formula  space group  system  method  remark  result
tetragonal Al-Ta compound Al$_{3}$Ta  I4/mmm  C-vacancy pair ($\mathrm{C_{i}}$–$\mathrm{V_{Al}}$), Al vacancy at Wyckoff 2b, D0_22 structure  PBEsol + defect scattering theory  not checked against measurements; only the initial slope, as a whole at.% may add far less; spin-orbit coupling would change it  orientationally averaged specific residual resistivity (dilute limit) 34.1 μΩ cm per at.%
Al3Ir  P63/mmc, hexagonal  rearranged defect that began as Cl on Ir's site  RPBE + defect scattering theory  not checked against measurements; the lattice has imaginary phonons in one or more functionals; may not be converged with the cell's size; a host atom left its site as it relaxed; may depend on the cell's size  orientationally averaged specific residual resistivity (dilute limit) 133 μΩ cm per at.%
orthorhombic HfSi (hafnium silicide)  Pnma  C-vacancy pair ($\mathrm{C_{i}}$–$\mathrm{V_{Hf}}$)  LAK + defect scattering theory  not checked against measurements; only the initial slope, as a whole at.% may add far less; spin-orbit coupling would change it; another form may be the real one  orientationally averaged specific residual resistivity (dilute limit) 140 μΩ cm per at.%
cubic Ta  Im$\bar{3}$m  N-vacancy pair ($\mathrm{N_{i}}$–$\mathrm{V_{Ta}}$)  LAK + defect scattering theory  -  residual resistivity per atomic percent in the dilute limit 10.2 μΩ cm per at.%